Computed values

With LDA, we obtain for hexagonal Ta<sub>5</sub>Sc (P-62m) (at 1 GPa) (remark: doubtful: it includes the strain energy of another functional's geometry) an enthalpy with the Cm phase taken as zero of 72.18 meV per atom.